Calculated properties

[r²SCAN] Zr2Se3 (C2/c): reflectance dip wavelength = 600 nm, reflectivity at the dip = 21 %
[r²SCAN] Sn4CuNiSr2 (Amm2): reflectance dip wavelength = 620 nm, reflectivity at the dip = 44 %
[r²SCAN] ZnSrGe (P63/mmc): reflectance dip wavelength = 440 nm, reflectivity at the dip = 32 %
[r²SCAN] Ta3TiC4 (Pm-3m): reflectance dip wavelength = 420 nm, reflectivity at the dip = 29 %
[r²SCAN] RuLa2PN (P4/nmm): reflectance dip wavelength = 670 nm, reflectivity at the dip = 37 %
[r²SCAN] Mo6Ta5Zr (Immm): reflectance dip wavelength = 470 nm, reflectivity at the dip = 48 %
[r²SCAN] CoFe4 (I4/mmm): reflectance dip wavelength = 440 nm, reflectivity at the dip = 50 %
[r²SCAN] ordered Ba1.5Sr1.5Ag2 (Amm2): reflectance dip wavelength = 480 nm, reflectivity at the dip = 48 %